At the DFT (r2SCAN) level, a Zn atom (bonded to 4 O; 3.08 Å from the defect) at interstitial H (charge +1; as a hydroxyl; nearest metals Ga at 2.3 Å, In at 2.6 Å, Ga at 2.6 Å, Zn at 2.7 Å and Ga at 2.9 Å) in InGaZnO4 with an amorphous structure (remark: such values missed their lab check; a learned potential made the glass) shows a ⁶⁷Zn C_Q of 20.1 MHz and a quadrupolar asymmetry of 0.36.
At the HSE06 on r²SCAN geometries level, a Zn atom (bonded to 4 O; 2.91 Å from the defect) at interstitial H (charge -1; as H on metal; nearest metals In at 1.8 Å, Zn at 2.2 Å, Zn at 2.9 Å, Zn at 2.9 Å and Ga at 3.1 Å) in amorphous 1:3:2 indium-gallium-zinc oxide (remark: such values missed their lab check; a learned potential made the glass; usually not the lowest form at this charge; includes a lasting rearrangement of the glass) shows a ⁶⁷Zn C_Q of 22.3 MHz.
At the DFT (r2SCAN) level, a Zn atom (bonded to 4 O; 2.39 Å from the defect) at interstitial H (charge -1; as a hydroxyl; nearest metals Zn at 2.4 Å, Ga at 2.5 Å, Zn at 2.6 Å, In at 2.8 Å and In at 3.0 Å) in amorphous 5:1:6 indium-gallium-zinc oxide (remark: such values missed their lab check; a learned potential made the glass; it may ionize in a larger cell; metals trap two of the electrons, and in HSE06 such forms are almost never as stable as charge +1) shows a ⁶⁷Zn C_Q of 30.8 MHz and a quadrupolar asymmetry of 0.53.
According to HSE06 on r²SCAN geometries, a Zn atom (bonded to 3 O at 1.84 to 1.92 Å) in amorphous In-Ga-Zn oxide (In:Ga:Zn = 1:3:6) (defect-free, quenched sample 3) (remark: such values missed their lab check; a learned potential made the glass) has a ⁶⁷Zn C_Q of 58.3 MHz.
According to DFT (r2SCAN), a Zn atom (bonded to 5 O at 1.98 to 2.32 Å) in amorphous In-Ga-Zn oxide (In:Ga:Zn = 4:2:3) (defect-free, quenched sample 4) (remark: such values missed their lab check; a learned potential made the glass) has a ⁶⁷Zn C_Q of -11.0 MHz and a quadrupolar asymmetry of 0.68.
According to HSE06 on r²SCAN geometries, a Zn atom (bonded to 3 O; to 4 O without the defect; 3.17 Å from the defect) at interstitial H (charge -1; as a hydroxyl; nearest metals Zn at 2.5 Å, Zn at 2.5 Å, Zn at 2.6 Å, Ga at 2.7 Å and In at 2.8 Å) in amorphous 1:1:2 indium-gallium-zinc oxide (remark: such values missed their lab check; a learned potential made the glass; metals trap two of the electrons, and in HSE06 such forms are almost never as stable as charge +1; includes a lasting rearrangement of the glass) has a ⁶⁷Zn C_Q of -19.7 MHz.
According to DFT (r2SCAN), a Zn atom (bonded to 4 O; 3.67 Å from the defect) at interstitial H (charge -1; as H on metal; nearest metals Zn at 1.6 Å, In at 2.3 Å, In at 2.6 Å, Ga at 3.4 Å and In at 3.6 Å) in amorphous 2:2:1 indium-gallium-zinc oxide (remark: such values missed their lab check; a learned potential made the glass; usually not the lowest form at this charge) has a ⁶⁷Zn C_Q of 30.4 MHz and a quadrupolar asymmetry of 0.66.
At the HSE06 on r²SCAN geometries level, a Zn atom (bonded to 4 O at 1.89 to 2.06 Å) in amorphous gallium zinc oxide with an atomic Ga:Zn ratio of 2:1 (melt-quench model no. 2, without defects) (remark: such values missed their lab check; a learned potential made the glass) shows a ⁶⁷Zn C_Q of 24.0 MHz.
At the LAK on r²SCAN geometries level, a Zn atom (bonded to 4 O at 1.91 to 2.05 Å) in amorphous In-Ga-Zn oxide (In:Ga:Zn = 3:1:2) (defect-free, quenched sample 4) (remark: such values missed their lab check; a learned potential made the glass) shows a ⁶⁷Zn C_Q of -18.4 MHz.
At the HSE06 on r²SCAN geometries level, a Zn atom (bonded to 4 O; to 5 O without the defect; 2.70 Å from the defect) at an O vacancy (charge +2; the missing O was bonded to 1 In and 3 Zn; nearest metals In at 1.6 Å, Zn at 2.5 Å, Zn at 2.5 Å, Zn at 2.7 Å and Ga at 3.0 Å) in amorphous In-Ga-Zn oxide (In:Ga:Zn = 1:1:4) (remark: such values missed their lab check; a learned potential made the glass) shows a ⁶⁷Zn C_Q of 24.1 MHz.
At the DFT (r2SCAN) level, a Zn atom (bonded to 4 O; 2.37 Å from the defect) at an O vacancy holding two H (charge +2; as one H on metal and a hydroxyl; the missing O was bonded to 3 In and 1 Zn; nearest metals Zn at 1.8 Å, In at 2.1 Å, In at 2.4 Å, In at 2.4 Å and Ga at 3.8 Å) in amorphous 2:1:1 indium-gallium-zinc oxide (remark: such values missed their lab check; a learned potential made the glass) shows a ⁶⁷Zn C_Q of -18.4 MHz and a quadrupolar asymmetry of 0.43.
According to HSE06 on r²SCAN geometries, a Zn atom (bonded to 4 O at 1.88 to 2.17 Å) in amorphous gallium zinc oxide with an atomic Ga:Zn ratio of 1:5 (melt-quench model no. 1, without defects) (remark: such values missed their lab check; a learned potential made the glass) has a ⁶⁷Zn C_Q of 27.7 MHz.